{"compound": "Al4AsSb3", "space_group": "#156", "method": "r2SCAN+D3(BJ)", "m_e* [m0]": 0.15}